Computed values

With DFT-PBEsol, we obtain for tetragonal CuZr₂As₃ (space group P-4m2, No. 115) a bulk modulus B0 of 125 GPa. With DFT-r2SCAN, we obtain for cubic germanium diarsenide (space group Pa-3, No. 205) a volume per atom of 20.8 Å³ per atom. Calculations on orthorhombic Cs₂AuCl (space group Cmcm, No. 63) ((001)-plane biaxial strain: +1.2%) with DFT-r2SCAN yield a volume per atom of 42.7 Å³ per atom. Calculations on tetragonal SrY₃Zn₂ (space group P4/mmm, No. 123) with WC yield a near-Fermi-level density of states (DOS, window half-width ≈ 0.2 eV) of 1.459 states/eV per atom. Calculations on Na2InI3 (space group Immm) with DFT (LDA) yield a hole conductivity effective mass (directional harmonic mean) of 0.423 m_e. With DFT-PBEsol, we obtain for monoclinic Ni₄HgSb (space group C2/m, No. 12) a wavenumber of the lowest-lying optical phonon at the Brillouin zone centre (negative if imaginary) of -58.81 cm^-1. With DFT-PBEsol, we obtain for orthorhombic W₃Ta (space group Pmm2, No. 25) an electrical resistivity at 300 K of 40.1 μΩ-cm. With DFT-PBEsol, we obtain for orthorhombic InGaNBi (space group Pmn2₁, No. 31) (remark: doubtful: it relaxed to a cell whose proportions differ from the given one's by over 8%) a wavenumber of the lowest-lying optical phonon at the Brillouin zone centre (negative if imaginary) of 22.57 cm^-1. With vdW-DF-C09, we obtain for rhombohedral In₂Ga₂As₃Sb (space group R3m, No. 160) a formation energy from the elements of -0.18 eV per atom. With DFT-PBEsol, we obtain for Ga2Al5P7 (space group Imm2) a bulk modulus B0 of 86 GPa. Calculations on orthorhombic Mg₂Cd₅Te₇ (space group Imm2, No. 44) with DFT-r2SCAN yield a bulk modulus B0 of 39 GPa. With LDA+SOC, we obtain for IrRhCdIn (space group F-43m) a volume per atom of 15.7 Å³ per atom.